Computed values

Formula & System & Functional & Remark & Gallium 2p core-level binding energy minus its mean value in the film without defects [eV] \\
\hline
amorphous-phase Ga₂O₃ & Ga atom (with a share of the trapped electrons; neighbours O at 1.91, 1.95 and 2.01 Å; nearest metal Ga at 2.45 Å; 1.63 Å from the defect) at an O vacancy with one H 2.5 Å away (charge -1; as H on metal; the missing O was bonded to 3 Ga; the metals nearest to the vacant site are Ga at 1.1 Å, Ga at 1.6 Å, Ga at 2.5 Å, Ga at 3.1 Å and Ga at 3.4 Å) & r2SCAN ΔSCF & not checked against measurements; a learned potential made the glass; metals trap two of the electrons; without the cell's charged background, about 0.2 eV higher per unit of positive charge & -0.02 \\
amorphous indium gallium oxide with an atomic In:Ga ratio of 1:2 & Ga atom (neighbours O at 1.86, 1.93, 2.05 and 2.11 Å; H at 1.56 Å; nearest metal Ga at 3.02 Å; 1.56 Å from the defect) at an O vacancy holding one H (charge -1; as H on metal; the missing O was bonded to 1 In and 2 Ga; nearest metals Ga at 1.6 Å, In at 1.7 Å, Ga at 2.1 Å, Ga at 3.2 Å and Ga at 3.8 Å) & LAK ΔSCF on r2SCAN geometries & not checked against measurements; a learned potential made the glass; metals trap two of the electrons, and in HSE06 such forms are almost never as stable as charge +1; without the cell's charged background, about 0.2 eV higher per unit of positive charge & -0.44 \\
amorphous indium gallium oxide with an atomic In:Ga ratio of 1:5 & Ga atom (with a share of the trapped electrons; neighbours O at 1.90, 2.07 and 2.23 Å; nearest metal Ga at 2.99 Å; 1.5 Å from the defect) at an O vacancy (charge 0; the missing O was bonded to 3 Ga; nearest metals Ga at 1.5 Å, Ga at 2.0 Å, Ga at 2.1 Å, In at 3.5 Å and Ga at 3.7 Å) & LAK ΔSCF on r2SCAN geometries & not checked against measurements; a learned potential made the glass & -0.66 \\